First-principles data

melt-quenched amorphous InGaZnO$_4$ (quench rate 3 K/ps), Zn atom (with a share of the trapped electrons; neighbours O at 1.95, 1.99 and 2.04 Å; nearest metal Zn at 2.47 Å; 1.82 Å from the defect) at an O vacancy (charge 0; the missing O was bonded to 1 Ga and 3 Zn; nearest metals Ga at 1.6 Å, Zn at 1.8 Å, Zn at 1.8 Å, Zn at 3.1 Å and Ga at 3.4 Å) by r2SCAN (remark: not checked against measurements; a learned potential made the glass; with the core hole its sign may differ) -> initial-state Zn 1s core-level binding energy shift relative to the Zn average in the defect-free film 0.85 eV, initial-state contribution to the Zn 1s binding energy shift, referenced to the same atom with no defect present 0.67 eV